DFT results

DFT-r2SCAN predicts that Na2LiBrI2 (Cmcm) (remark: doubtful) has a hole mass (harmonic mean over directions) of 0.916 m_e.